DFT results

1. titanium impurity at the CSL Σ3 (112)[1-10] symmetric tilt boundary in face-centred cubic rhodium, solute on the Rh site 1.4 Å away from the interface plane, boundary area of 0.71 nm² per solute atom: DFT-r2SCAN (remark: this method missed its lab check) impurity segregation energy with respect to the substitutional position in bulk Rh (negative = attractive) 0.09 eV